Calculated properties

Within DFT-PBE, the (1 1 0) surface plane of TiCrH (space group Amm2) (slab thickness = 8.7 Å) (remark: doubtful) is found to have a density of states within about 0.2 eV of the Fermi level of 0.860 states/eV per atom.